{"formula": "BeSiO3", "sg": "No. 72", "xc": "DD-RSH-CAM", "calculated band gap [eV]": 10.34}
{"formula": "Sb12SiO20", "sg": "No. 82", "xc": "HSE06 hybrid DFT", "calculated band gap [eV]": 4.08}
{"formula": "RhBO3", "sg": "No. 167", "xc": "HSE06 hybrid DFT", "calculated band gap [eV]": 3.14}
{"formula": "C2H4B7N7", "sg": "Pm", "xc": "HSE06 hybrid DFT", "calculated band gap [eV]": 5.62}
{"formula": "Na6WNiAs4", "sg": "No. 23", "xc": "HSE06 hybrid DFT", "calculated band gap [eV]": 0.60}
{"formula": "Ge3P4", "sg": "No. 121", "xc": "DD-RSH-CAM with spin-orbit coupling", "calculated band gap [eV]": 0.48}
{"formula": "ScSbS3", "sg": "Pnma", "xc": "r2SCAN+rVV10", "calculated band gap [eV]": 0.56}
{"formula": "Ca3Sc2Ta2Mo3O20", "sg": "No. 15", "xc": "HSE06 hybrid DFT", "calculated band gap [eV]": 4.65}
{"formula": "HgSbO3", "sg": "P41212", "xc": "HSE06 hybrid DFT", "calculated band gap [eV]": 2.60}
{"formula": "Zr2Nb3Co4CuSn5", "sg": "No. 119", "xc": "HSE06 hybrid DFT", "calculated band gap [eV]": 0.71}
{"formula": "L-SbOF", "xc": "HSE06 hybrid DFT", "calculated band gap [eV]": 4.26}
{"formula": "In2TeSe", "sg": "No. 160", "xc": "HSE06 hybrid DFT", "calculated band gap [eV]": 0.80}
{"formula": "Mg3Sb2", "sg": "No. 198", "xc": "HSE06 hybrid DFT", "calculated band gap [eV]": 1.96, "experimental value": "Mg3Sb2 (α, P-3m1): band gap = 0.82 eV (298 K)"}
{"formula": "PbYBiZrO6", "sg": "No. 100", "xc": "HSE06 hybrid DFT", "calculated band gap [eV]": 2.77}
{"formula": "InTaO3F2", "sg": "No. 51", "xc": "HSE06 hybrid DFT", "calculated band gap [eV]": 3.63}
{"formula": "K2MgH2F2", "sg": "No. 139", "xc": "r2SCAN meta-GGA", "calculated band gap [eV]": 4.02}